{"compound": "Y2TiIr2", "space_group": "#15", "method": "DFT (r2SCAN)", "cell volume per atom [Å³/atom]": 21.1}
{"compound": "La6Sb2AsTe3", "space_group": "C2/m", "method": "r2SCAN+rVV10", "cell volume per atom [Å³/atom]": 33.4}
{"compound": "SrTcCl6", "space_group": "#148", "method": "r2SCAN+rVV10", "cell volume per atom [Å³/atom]": 26.1}
{"compound": "NH4V(NH3)O(PO4)", "space_group": "#4", "method": "r2SCAN+U+rVV10", "cell volume per atom [Å³/atom]": 8.5}
{"compound": "Zr3Pd3Sb4", "space_group": "#220", "method": "DFT (r2SCAN)", "cell volume per atom [Å³/atom]": 20.9}
{"compound": "Zn3Fe8GaO16", "space_group": "Pm", "method": "r2SCAN+U", "cell volume per atom [Å³/atom]": 10.8}
{"compound": "Y2Co3Ge4", "space_group": "#64", "method": "DFT (r2SCAN)", "cell volume per atom [Å³/atom]": 15.9}
{"compound": "TaMnAl", "space_group": "#166", "method": "DFT (r2SCAN)", "cell volume per atom [Å³/atom]": 14.8}